Calculations on the etch step H(g) → H (on its neighbour O), with none of the surface's bonds parted, though O-Si is stretched to 2.3 Å (the first reaction of H• near the Si-O back bond of (*O)2(*S)SiF; S in place of one of the site's O neighbours) on α-cristobalite SiO2(101) with 4.9 ≡Si-OH per nm² (one OH per surface Si bearing it) (1.63 nm² surface cell) with r2SCAN+rVV10 (remark: this method missed its lab check on barriers; another bond may react more easily; semilocal DFT tends to lower or remove radicals' barriers) yield an activation energy from the adsorbed state of 1.45 eV, a TS energy relative to separated reactants of 1.37 eV, a reverse activation barrier, E_a,rev of 0.65 eV and an overall barrier (largest rise from any state to a later one) of 1.45 eV.